Simulation summary

At the r2SCAN meta-GGA level, RbC4O2N2H3S [C2/m] shows a ⟨V_Bader⟩(Rb) of 28.3 Å³, a ⟨V_Bader⟩(C) of 7.7 Å³, a ⟨V_Bader⟩(O) of 18.1 Å³, a ⟨V_Bader⟩(N) of 14.1 Å³, a ⟨V_Bader⟩(H) of 3.6 Å³ and a ⟨V_Bader⟩(S) of 33.9 Å³. According to r2SCAN meta-GGA, IrYSi3 [I4mm] has a ⟨V_Bader⟩(Y) of 14.9 Å³, a ⟨V_Bader⟩(Ir) of 26.8 Å³ and a ⟨V_Bader⟩(Si) of 14.5 Å³. At the r2SCAN meta-GGA level, SnCaN2 [I-42d] shows a ⟨V_Bader⟩(Ca) of 13.1 Å³, a ⟨V_Bader⟩(Sn) of 14.5 Å³ and a ⟨V_Bader⟩(N) of 17.7 Å³. At the r2SCAN+rVV10 level, C20H22Cl2N2O6PdS2 [P-1] shows a ⟨V_Bader⟩(N) of 6.8 Å³, a ⟨V_Bader⟩(H) of 5.9 Å³, a ⟨V_Bader⟩(Pd) of 18.5 Å³, a ⟨V_Bader⟩(C) of 10.1 Å³, a ⟨V_Bader⟩(O) of 16.6 Å³ and a ⟨V_Bader⟩(S) of 17.6 Å³. According to r2SCAN meta-GGA, Os3Ba2RbO12 [R-3m] has a ⟨V_Bader⟩(Rb) of 20.3 Å³, a ⟨V_Bader⟩(Ba) of 25.3 Å³, a ⟨V_Bader⟩(Os) of 9.9 Å³ and a ⟨V_Bader⟩(O) of 13.2 Å³. According to r2SCAN+rVV10, C13H9N3O4Se [P-1] has a ⟨V_Bader⟩(C) of 9.6 Å³, a ⟨V_Bader⟩(H) of 5.4 Å³, a ⟨V_Bader⟩(O) of 17.2 Å³, a ⟨V_Bader⟩(N) of 12.7 Å³ and a ⟨V_Bader⟩(Se) of 23.1 Å³. At the r2SCAN meta-GGA level, CdCu2SiTe2S2 [Fmm2] shows a ⟨V_Bader⟩(Cu) of 15.4 Å³, a ⟨V_Bader⟩(Cd) of 21.5 Å³, a ⟨V_Bader⟩(Si) of 11.0 Å³, a ⟨V_Bader⟩(Te) of 35.2 Å³ and a ⟨V_Bader⟩(S) of 26.3 Å³. At the r2SCAN+rVV10 level, CdK3Rb3Br8 [R-3m] shows a ⟨V_Bader⟩(Rb) of 28.8 Å³, a ⟨V_Bader⟩(K) of 22.1 Å³, a ⟨V_Bader⟩(Cd) of 17.6 Å³ and a ⟨V_Bader⟩(Br) of 43.7 Å³. At the r2SCAN+U level, Sr2MnZrO6 [Fm-3m] shows a ⟨V_Bader⟩(Sr) of 15.9 Å³, a ⟨V_Bader⟩(Mn) of 6.5 Å³, a ⟨V_Bader⟩(Zr) of 9.6 Å³ and a ⟨V_Bader⟩(O) of 12.7 Å³. At the r2SCAN+rVV10 level, C19H18O [Cc] shows a ⟨V_Bader⟩(C) of 10.6 Å³, a ⟨V_Bader⟩(H) of 6.7 Å³ and a ⟨V_Bader⟩(O) of 18.9 Å³. According to r2SCAN+U+rVV10, W2CoCl10 [Cc] has a ⟨V_Bader⟩(Co) of 10.5 Å³, a ⟨V_Bader⟩(W) of 13.2 Å³ and a ⟨V_Bader⟩(Cl) of 27.9 Å³. According to r2SCAN meta-GGA, SnZn3Pt4Sr2 [P-4m2] has a ⟨V_Bader⟩(Sr) of 18.1 Å³, a ⟨V_Bader⟩(Pt) of 26.0 Å³, a ⟨V_Bader⟩(Zn) of 14.2 Å³ and a ⟨V_Bader⟩(Sn) of 20.1 Å³.